Simulation summary

Compound	Case	Method	Remark	Result
gaseous Mo(CO)4(SMe2)	name: tetracarbonyl(dimethyl sulfide)molybdenum	PBE0-D3(BJ)//ωB97X-D3(BJ)	not checked against measurements	VIE 7.58 eV; ionization energy (adiabatic) 7.31 eV; EA_v 1.11 eV; EA_ad 1.30 eV; first VDE of the corresponding monoanion 1.56 eV
β-Si3N4	Ge incorporated on the Si sublattice (GeSi), charge -2, atom: N with 2 Si at 1.69 Å and 1 Ge at 2.01 Å, 1.8 Å from the defect	PBEsol ΔSCF on r²SCAN geometries	such values missed their lab check	N 1s core-level shift relative to the same site in the perfect crystal -2.04 eV; N 1s XPS chemical shift vs. the mean of all nitrogen sites in the defect-free crystal -1.95 eV